Computed values

When a neutral Cu vacancy in FrCuCl₃ (francium copper chloride) [C2/c, monoclinic] (periodic cell with 30 atoms) is calculated with HSE06, the theoretical largest gap near E_F is 2.881 eV, the theoretical energy gap between occupied and unoccupied states is 1.205 eV, the net spin magnetic moment per cell is 3 Bohr magnetons and the maximum local spin moment is 0.661 Bohr magnetons.
When In₂SeS [P3m1, trigonal] is calculated with HSE06+D3(BJ), the theoretical largest gap near E_F is 1.303 eV and the theoretical energy gap between occupied and unoccupied states is 1.303 eV.